compound	symmetry	case	method	remark	result
rubidium iridium sulfide (RbIrS2)	R3m	on the lattice of CsIrS2	HSE06	-	calculated minimum direct energy gap 2.373 eV
barium magnesium sulfide (BaMgS2)	Cmcm	-	HSE06	-	formation energy -1.91 eV/atom
Sc2Se2O6ClF	Pm	-	HSE06	-	calculated band-gap energy 5.62 eV
MgRhGa intermetallic	P-62m	-	BLYP	-	formation energy -0.57 eV/atom
PtTe5	Cmmm	at 3 GPa	optB88-vdW	-	frequency of the lowest Γ-point optical mode (negative values denote imaginary frequencies) 19.06 1/cm
strontium aluminum sulfide (SrAl2S4)	I422	-	r2SCAN	-	cell volume per atom 23.6 Å³/atom
titanium tungsten copper germanide (TiWCu2Ge4)	P4mm	-	HSE06	doubtful: it includes the strain energy of another functional's geometry	formation energy -0.11 eV/atom
rutile VO2	-	+1.5% biaxial strain in the (110) plane, other dimensions held	PBEsol	-	frequency of the lowest Γ-point optical mode (negative values denote imaginary frequencies) -278.3 1/cm
francium lutetium selenide (FrLuSe2)	R-3m	-	PBEsol+SOC	-	cell volume per atom 30.8 Å³/atom
ordered Ga0.8Al0.2P	I-4	-	GFN1-xTB (tight binding)	without LO-TO splitting	highest Γ-point phonon frequency 379 1/cm
OsB	I41md	-	LDA	-	product of resistivity and electron mean free path in the ab plane 9.332 10⁻¹⁶ Ω m²; ρ × λ parallel to the c axis 8.553 10⁻¹⁶ Ω m²
magnesium ruthenium cobalt silicide (MgRuCoSi)	F-43m	-	PBEsol+DMFT	-	largest long-lived d-shell local moment in the paramagnetic state 0.121 Bohr magnetons; largest instantaneous d-shell magnetic moment 1.340 Bohr magnetons; quasiparticle mass enhancement 1.267